Calculated properties

1. Mg4Au3As (space group R-3m), Au-site Zn (14-fold site), 1 of 12 replaced: AM05 electronic DOS in a window of about ±0.4 eV centered on the Fermi energy 0.279 states/eV per atom
2. Ta8Ge5 (space group R-3m), Ge-site Sn (12-fold site), 1 of 10 replaced: PET-OMAD-S (machine-learned potential) ΔE_sub 1.31 eV
3. NbW4(110) surface (space group C2/m), slab thickness = 8.5 Å: r²SCAN mean nearest-neighbour (NN) spacing 2.605 Å, height difference between the highest and lowest nuclei in the film 7.275 Å, minimum atomic pair distance r_min 2.528 Å
4. Hg2Zn4S3Se3 (space group P1), P substituting for S (site 2 of 3), 1 in 6: r²SCAN unit cell dimension a 3.926 Å, length of lattice vector b 6.645 Å, lattice parameter c 10.78 Å, ⟨d⟩ from the doped site to its 4 NNs 2.382 Å, relative change in volume per atom -0.146 %